Calculated properties

Task: estimate the HSE06 ΔSCF on r²SCAN+rVV10 geometries result for a surface Zn atom (bonded to 3 O, and to N of the adsorbate; 1.1 Å below the adsorbate-free surface's top heavy atom) beside the adsorbed product of the step O-Sn(iPr)(NMe2)2* + H2O → O-Sn(iPr)(NMe2)(OH)* + HNMe2 (earlier: Sn(iPr)(NMe2)3 binds at O-H and loses NMe2 as HNMe2) on hydroxylated wurtzite ZnO(0001), with 5.6 bridging OH per nm² (coverage 0.92 per nm²) (remark: its lab check passed, but had no case like this; the slab has an unscreened polarization field; the slab's own field lowers the top's lines by roughly 0.2 eV against the substrate's; its calibration, in a metal, may not carry over; the product may have lower forms).
Answer: core-level Zn 2p3/2 binding energy (from the vacuum level of the adsorbate-free surface, calibrated to one measured line) 1024.37 eV